First-principles data

| compound | space group | system | functional | remark | result |
|---|---|---|---|---|---|
| MgGeN2 | P3m1 | - | WC | - | average volume per atom 12 Å³ per atom |
| La2FeGaO6 (lanthanum iron gallium oxide) | P4/mmm | - | PBEsol | doubtful | magnetization M 0.2 μB/atom |
| Sr3HfSnO7 (strontium hafnium tin oxide) | I4mm | - | PBEsol | - | average volume per atom 14 Å³ per atom |
| InGaAl2O6 (indium gallium aluminum oxide) | R3 | at 2.5 GPa | GW (G₀W₀@PBE) | - | theoretical lowest direct band-gap energy E_dir 5.502 eV |
| CdGa2SiO6 | P-6m2 | on the lattice of CdIn2SiO6 | RPBE | - | electronic density of states near the Fermi level (within about 0.2 eV) 0.066 states/eV per atom |
| Al3SbAs2 | P3m1 | - | GW (G₀W₀@LDA) | - | theoretical energy band gap 1.0 eV |
| MoSTe | - | sheet, +2% uniaxial strain along a shortest lattice vector, other dimensions held | PBEsol+D3(BJ) | - | strain energy 4.468 meV atom⁻¹; 2D uniaxial stress σ (positive in tension) 2.236 N/m |
| Li2TaNbO6 (lithium tantalum niobium oxide) | C2 | -1% biaxial strain in the (100) plane | r2SCAN | doubtful | directional harmonic mean hole mass ⟨1/mh*⟩⁻¹ 1.438 m_0 |
| YSc5GaN7 (yttrium scandium gallium nitride) | Cm | +1.6% biaxial strain in the (001) plane | PET-OMAD-S+D3(BJ) (machine-learned potential) | - | strain energy 7.319 meV atom⁻¹; ⟨σ∥⟩ (tension positive) 6.406 GPa |
| InAlN2 (indium aluminum nitride) | Pmn2_1 | at 1.5 GPa | PBE | without LO-TO splitting | maximum zone-center phonon frequency (no LO-TO splitting) 713 cm^-1 |
| WVS4 (tungsten vanadium sulfide) | P-6m2 | - | PBE | - | electronic density of states near the Fermi level (within about 0.2 eV) 0.310 states/eV per atom; spin polarization near EF -37.18 %; maximum atom-resolved spin moment 0.650 μB |
| Si3Ge3N8 | Pm | -0.75% biaxial strain in the (001) plane | PBE0@PBE | - | theoretical lowest direct band-gap energy E_dir 5.689 eV |
| intermetallic Ag2CdTl | Pmm2 | -3% uniaxial strain along [100] | PBEsol | doubtful | ⟨vF⟩ 9.362 10⁵ m/s |
| Na2H4NiSe2O10 | P-1 | +1% biaxial strain in the (100) plane | PBE | - | largest Se–ligand distance in the first coordination shell 1.702 Å; (100) out-of-plane strain -0.734 % |
| Ge2TeSe | Pmc2_1 | - | rev-vdW-DF2 | - | theoretical lowest direct band-gap energy E_dir 0.429 eV |
| intermetallic ZnIr | Pm-3m | - | r2SCAN | - | stiffness matrix element C44 127.8 GPa; νH 0.323; vL (polycrystal) 4.676 km/s; aggregate shear-wave velocity VS 2.390 km/s; Debye temperature from elastic wave velocities 334.1 K |